{"formula": "wurtzite GaN with Ca on 16.7% of the cation sites and Si on 16.7% of the cation sites", "case": "(0001) film at +2% biaxial strain, one quasi-random Ga32Ca8Si8N48 cell", "xc": "LDA", "remark": "not checked against measurements", "static k value perpendicular to the c-axis at fixed strain": 11.79, "static k value along c at fixed strain": 12.12}
{"formula": "Σ53 (6-41)[11-2] symmetric tilt grain boundary in rock-salt TiN", "xc": "r2SCAN", "remark": "not checked against measurements", "GB energy [J m-2]": 2.409, "excess volume per unit area [angstrom]": 0.52}
{"formula": "the gas-phase reaction TeMeEt → TeMe + Et", "xc": "a collision-limit estimate on CCSD(T)//PBE0-D3(BJ)", "remark": "not checked against measurements; spin-orbit coupling is treated only roughly", "log10(k∞,max/s⁻¹) at 200 °C": -5.1, "log10(k∞,max/s⁻¹) at 300 °C": -0.9, "log10(k∞,max/s⁻¹) at 400 °C": 2.0}
{"formula": "amorphous InGaZnO_x (In/Ga/Zn molar ratio 1/1/2)", "case": "H atom (neighbours Zn at 1.66 Å (which has 3 O), Zn at 1.83 Å (4 O); nearest O at 2.42 and 2.60 Å) at interstitial H (charge -1; as H on metal; nearest metals Zn at 1.7 Å, Zn at 1.8 Å, Ga at 2.2 Å, Zn at 2.9 Å and Zn at 3.1 Å)", "xc": "HSE06 on r2SCAN geometries", "remark": "such values missed their lab check, which had only other elements; a learned potential made the glass; usually not the lowest form at this charge; includes a lasting rearrangement of the glass", "quadrupolar coupling C_Q(²H) [MHz]": 0.033, "asymmetry parameter of the nuclear quadrupole interaction": 0.81}
{"formula": "polar Pca2₁ ZrO₂ with cation-site Ga and anion-site F fractions of 12.5% and 6.25% respectively", "case": "zero pressure, single Zr₂₈Ga₄O₆₀F₄ SQS realization, lowest switching path found with all atoms free to move independently, 32 f.u.", "xc": "r2SCAN", "remark": "not checked against measurements; its saddle is one of uniform reversal", "ΔEsw (switching barrier) [meV per formula unit]": 36.9}
{"formula": "Ru interstitial in a-Si₄O₅N₂", "case": "+1 charge state, Fermi level at the middle of the gap, averaged over supercells using the most stable site in each", "xc": "r2SCAN", "remark": "not checked against measurements; a learned potential made the glass", "solution energy relative to bulk Ru [eV]": 3.52, "dissolution energy with respect to a free Ru atom [eV]": -2.75}
{"formula": "aqueous half-reaction [Pt(OH)2(H2O)4]²⁺ + 2 H⁺ + 2 e⁻ ⇌ [Pt(H2O)4]²⁺ + 2 H2O", "xc": "ωB97M-V/C-PCM//B3LYP-D4 with no outer waters", "remark": "the same calculation in ωB97M-V/SMD missed its lab check", "standard redox potential (vs. SHE) [V]": 1.31}
{"formula": "bare ruthenium(0001)", "case": "reaction [CH3S]* + Hf(NMe2)4 → NMe2* + [CH3S]Hf(NMe2)3 (Hf(NMe2)4 = tetrakis(dimethylamido)hafnium) at a full inhibitor layer of methanethiol (bound by MeSH → CH3S* + ½ H2; 6.3 per nm²), lateral cell area 1.57 nm², under 10 Pa of gas", "xc": "transition-state theory on optB88-vdW//r2SCAN+rVV10", "remark": "not checked against measurements; with estimated vibrations", "log10(r_net / s⁻¹) per site at 150 °C, competing reactions neglected": -27.5, "log10(r_net / s⁻¹) per site at 250 °C, competing reactions neglected": -23.6, "log10(r_net / s⁻¹) per site at 350 °C, competing reactions neglected": -20.8}
{"formula": "hydroxylated α-cristobalite SiO₂(101) (single silanols, 4.9 OH/nm²)", "case": "reaction O-Zr(C5H5)(NMe2)2* + NH2 → O-Zr(C5H5)(NMe2)(NMeCH2)* + NH3 (hydrogen abstraction by a radical; following O-H* + ZrCp(NMe2)3 → O-Zr(C5H5)(NMe2)2* + HNMe2; the grafted Zr is bonded to one O of the surface), cell area 1.63 nm²", "xc": "HSE06-D3(BJ)//r2SCAN+rVV10", "remark": "not checked against measurements", "energy of the separated products relative to the separated reactants [eV]": -0.83, "net energy change from isolated reactants to isolated products at the most favorable site examined [eV]": -0.87, "net energy change for adsorption plus surface reaction, starting from separated reactants and excluding product desorption [eV]": -1.49, "energy cost of releasing the product molecule from the surface into the gas phase [eV]": 0.67}
{"formula": "stack of monoclinic HfO2(010) between TiN(001) electrodes with 3.7 more O per nm²", "case": "at interface 2", "xc": "r2SCAN", "remark": "one small model of the interface; the same calculation in HSE06 failed its lab check", "electron injection barrier from the gate Fermi level into the oxide conduction band [eV]": 1.71}
{"formula": "iPrOH adsorbed on β-Si3N4(0001) with 6.0 NH2 and 6.0 NH per nm²", "case": "molecular adsorption, coverage 0.67 nm⁻²", "xc": "r2SCAN+rVV10", "deformation energy of the surface [eV]": 0.14, "energy cost of distorting the adsorbate from its free geometry to its adsorbed geometry [eV]": 0.02, "interaction energy (E_int) of the distorted fragments, adsorbate and surface [eV]": -0.75, "Ec^nl contribution to E_ads [eV]": -0.21}
{"formula": "a free-standing (111) film of 8 cation layers cut from polar orthorhombic (Pca21) ZrO2", "case": "polar axis c, with 4 × (O replaced by 2 F) on each face per 46 Å² cell", "xc": "r2SCAN+rVV10", "remark": "not checked against measurements", "polar displacement at the film centre normalised to bulk, projected on the bulk polarisation direction [%]": 71, "abs. IP polar displacement, cations vs. anions, film center [angstrom]": 0.209, "polar shift of the cation sublattice against the anion sublattice at the slab center, toward the positive face [angstrom]": 0.060}
{"formula": "hydroxylated (0001) surface of α-Al₂O₃ with a bridging OH density of 15.3 nm⁻²", "case": "O atom (in C2F3O2; bonded to C, and to Al of the surface) of the adsorbed product of the step OH* + CF3COOH → O2CCF3* + H2O, adsorbate coverage of 0.73 per nm²", "xc": "r2SCAN+rVV10", "remark": "the product may have lower forms", "r(O-C) [angstrom]": 1.29, "bond length between adsorbate O and surface Al [angstrom]": 1.90, "height z (z = 0 at the top heavy atom of the adsorbate-free surface) [angstrom]": 0.3}
{"formula": "amorphous InGaZnO4 of low density (5.24 g/cm³)", "case": "H atom (neighbours Ga at 1.64 Å (which has 3 O), Ga at 1.85 Å (3 O); nearest O at 2.71 and 2.76 Å) at an O vacancy holding two H (charge 0; as two H on metals; the missing O was bonded to 2 Ga and 1 Zn; nearest metals Ga at 1.7 Å, Ga at 1.9 Å, Zn at 3.4 Å, In at 3.9 Å and Ga at 4.1 Å)", "xc": "r2SCAN", "remark": "such values missed their lab check, which had only other elements; a learned potential made the glass", "quadrupolar coupling C_Q(²H) [MHz]": 0.084, "asymmetry parameter of the nuclear quadrupole interaction": 0.10}
{"formula": "bixbyite In₂O₃", "sg": "Ia-3, #206", "case": "Y-on-In substitution (YIn), defect charge +1, S = 1/2, In position (6 × O, d_avg = 2.19 Å), ~C2 point symmetry", "xc": "DD-PBE0 on HSE06 geometries", "net spin magnetization summed over all In sites [electrons]": -0.04, "net spin magnetization summed over all O sites [electrons]": 1.04, "net spin magnetization summed over all Y sites [electrons]": 0.00}
{"formula": "isolated neutral As–Rb atom pair", "case": "collision: head-on, energy: CM frame, electronic state: lowest found", "xc": "scalar-relativistic LDA", "remark": "not checked against measurements", "distance of closest approach at 1000 eV [angstrom]": 0.614, "distance of closest approach at 3000 eV [angstrom]": 0.4299}
{"formula": "oxygen vacancy near the interface of a HfO₂/SiO₂ bilayer on (001)-oriented Si₀.₇₅Ge₀.₂₅ strained to the lattice parameter of Si", "case": "1.2 Å into the amorphous SiO2 from interface 1, the upper (001) face of Si0.75Ge0.25 against SiO2, total charge +1, reaction: among the atoms of Si-H-Si, a step that breaks Si-H and forms O-H", "xc": "r2SCAN", "remark": "one path at one site in one model; a more direct path may be much lower; the products have a lower arrangement; not checked against measurements", "ETS − EFS [eV]": 1.08}
{"formula": "wurtzite GaN", "sg": "P6₃mc, #186", "case": "H–Be complex (Hᵢ–Be_Ga), charge 0, C3v symmetry, local vibrational mode: the highest of 5, mainly a stretch of N-H", "xc": "r2SCAN", "proportion of the vibrational mode's kinetic energy localised on the hydrogen of the defect": 0.94, "fractional contribution to the kinetic energy of the mode from one nitrogen atom located 1.01 Å from the defect hydrogen": 0.06, "tilt of the defect H atom's oscillation direction away from the c-axis [deg]": 0}
{"formula": "gas-phase dissociation SiMe3I⁺ → SiMe3 + I⁺", "xc": "ωB97M-V//ωB97X-D3(BJ)", "remark": "not checked against measurements", "ΔE_diss(0 K) [eV]": 5.10}
{"formula": "ZrSiO4", "sg": "I41/amd", "case": "vacancy of O next to a vacancy of O, charge 0, atom: Zr with 6 O at 2.12 to 2.32 Å, 2.2 Å from the defect", "xc": "PBEsol ΔSCF on r2SCAN geometries", "remark": "such values missed their lab check, which had only other elements", "Zr 3d core-level shift relative to the perfect crystal [eV]": -1.35}
{"formula": "borophosphosilicate glass with three B and two P to 14 Si (modelled as Si28B6P4O75)", "case": "reaction P-O + NH3 → P-NH2 + H-O of one molecule with one P-O bond, at one 1.58 Å bond picked for a low transition state and for a low product, with the attacked P bonded to 4 O, and the leaving O to 1 P and 1 Si at an angle of 122° to the bond", "xc": "r2SCAN+rVV10", "remark": "this method missed its lab check on reaction energies; the glass is a bond-switching model; other bonds change too", "energy of reaction from the separated gas molecule and glass, negative when energetically favored [eV]": -0.69}
{"formula": "bare molybdenum(110)", "case": "reaction MoO2Cl2 → MoOCl2* + O* at a full inhibitor layer of acetylacetone (enol) (bound by Hacac → C5H7O2* + ½ H2; 3.3 per nm²), surface cell area 1.54 nm²", "xc": "optB88-vdW//r2SCAN+rVV10", "remark": "not checked against measurements; from a constrained structure, not a true saddle; the inhibitors move aside, over an unknown barrier; the top may be a constrained point on the way into the layer", "ETS − E(separated reactants) [eV]": -0.04, "ΔETS = ETS(with inhibitor) − ETS(without inhibitor), best site on each surface [eV]": 4.59}
{"formula": "gas-phase reaction Ta(NtBu)(NEt2)3 + H2O → Ta(NtBu)(NEt2)2(OH) + HNEt2", "xc": "transition-state theory on PBE0-D3(BJ)", "remark": "not checked against measurements; the reactants first form a complex; the barrier from the reactants' complex may be much higher", "log10 of the pseudo-first-order rate constant in s⁻¹ at 100 Pa of co-reactant and 200 °C": 2.1, "log10 of the pseudo-first-order rate constant in s⁻¹ at 100 Pa of co-reactant and 300 °C": 2.0, "log10 of the pseudo-first-order rate constant in s⁻¹ at 100 Pa of co-reactant and 400 °C": 2.0}
{"formula": "ZrHfO₄", "sg": "Pc, #7", "case": "Ti-on-Hf substitution (TiHf), polar orthorhombic phase, Hf and Zr in alternate (001) planes, charge +1, spin 1/2, about C1 symmetry, nucleus: Hf with 7 O at 2.09 to 2.24 Å, 2.13 Å from the atom with the most spin", "xc": "r2SCAN on HSE06 geometries", "remark": "hardly checked against measurements for such a metal; a lower, rearranged state exists; the isotropic part lacks core polarization", "A_iso(¹⁷⁷Hf) [MHz]": -17.1, "¹⁷⁷Hf anisotropic hyperfine parameter b (A∥ = a + 2b) [MHz]": -0.44}
{"formula": "RhYGe", "sg": "Pnma, #62", "case": "relaxed using the r2SCAN functional, b the shortest axis and c the longest", "xc": "HSE06 + Boltzmann transport with a constant relaxation time", "remark": "the same calculation in r2SCAN missed its lab check on Hall coefficients for a constant mean free path", "ordinary low-field Hall coefficient RH for B ∥ a at 295 K (negative for electrons) [×10⁻¹⁰ m³/C]": 3.82, "initial slope dρ_H/dB of the ordinary Hall resistivity for B ∥ b at 295 K (negative if electron-like) [×10⁻¹⁰ m³/C]": 2.88, "initial slope dρ_H/dB of the ordinary Hall resistivity at 295 K for B ∥ c (negative if electron-like) [×10⁻¹⁰ m³/C]": -2.76, "orientation-averaged normal Hall coefficient at 295 K (low field, negative for n-type conduction) [×10⁻¹⁰ m³/C]": 1.31}
{"formula": "gas-phase CCl₂⁺ production via e⁻ + C₂HCl₃ → CCl₂⁺ + CHCl + 2e⁻", "case": "parent molecule: trichloroethylene", "xc": "PBE0-D3(BJ)//ωB97X-D3(BJ)", "remark": "a ground state's spin is unsure", "thermochemical threshold at 0 K [eV]": 14.98}
{"formula": "gas-phase dissociative ionization e⁻ + LaH(vinyl)2 → LaH(vinyl) + C2H3⁺ + 2 e⁻", "xc": "ωB97M-V//ωB97X-D3(BJ)", "remark": "not checked against measurements", "thermochemical threshold at 0 K [eV]": 11.94}
{"formula": "Ge-H oxidation of Ge(OH)₃-H by H₂O₂(aq)", "case": "stepwise oxidative pathway, 1 M etchant, 3 added explicit waters", "xc": "ωB97M-V/SMD//B3LYP-D4", "remark": "this method missed its lab check", "electronic energy of the reactant complex relative to the isolated reactants [kJ/mol]": -41.6, "electronic energy ΔE of transition state 1 (2 hydrogen transfers and Ge–O bond formation) referenced to the free reactants [kJ/mol]": 23.7, "Eel(adduct intermediate) − Eel(separated reactants) [kJ/mol]": 8.6, "electronic energy of the product complex relative to the isolated reactants [kJ/mol]": -422.8}
{"formula": "(2,4-dimethylpentadienyl)(ethylcyclopentadienyl)ruthenium adsorbed on bare RuAl(110)", "case": "molecular adsorption, coverage 1.00 nm⁻²", "xc": "r2SCAN+rVV10", "remark": "partly dissociated, with a bond stretched by over 18%", "net Bader charge of the adsorbate [e]": -1.45, "Φ(with adsorbate) − Φ(without adsorbate) [eV]": -1.41}
{"formula": "the gas-phase reaction Nb(OEt)5 + HF → NbF(OEt)4 + EtOH", "xc": "transition-state theory on ωB97M(2)//PBE0-D3(BJ)", "remark": "not checked against measurements; the reactants first form a complex; a lower saddle may have been missed; the barrier from the reactants' complex may be much higher", "log10 of the pseudo-first-order rate constant in s⁻¹ at 100 Pa of co-reactant and 200 °C": 5.2, "log10 of the pseudo-first-order rate constant in s⁻¹ at 100 Pa of co-reactant and 300 °C": 4.7, "log10 of the pseudo-first-order rate constant in s⁻¹ at 100 Pa of co-reactant and 400 °C": 4.3}
{"formula": "an isolated pair of neutral N and Cl atoms", "case": "lowest electronic state found, relative to the separate atoms", "xc": "scalar-relativistic ωB97M-V", "remark": "not checked against measurements", "two-body interaction energy at 0.1 Å separation [eV]": 8948.8, "two-body interaction energy at 0.125 Å separation [eV]": 6293.2, "two-body interaction energy at 0.15 Å separation [eV]": 4661.1, "two-body interaction energy at 0.2 Å separation [eV]": 2803.9, "two-body interaction energy at 0.25 Å separation [eV]": 1793.3, "two-body interaction energy at 0.3 Å separation [eV]": 1191.5}
{"formula": "vapor-phase oxidative addition (OA) step Ru(CO)₄ + CH₃CH₂I → Ru(C₂H₅)I(CO)₄", "xc": "ωB97X-D3(BJ)", "C···I separation in the product after cleavage of this bond [angstrom]": 3.35, "Mayer's bond order for the ruptured carbon-iodine bond in the reaction product": 0.00, "Ru–C internuclear separation for the product's new bond [angstrom]": 2.18, "Ru-C Mayer BO (bond formed, product)": 0.83, "Ru–I internuclear separation for the product's new bond [angstrom]": 2.69, "Ru-I Mayer BO (bond formed, product)": 0.86}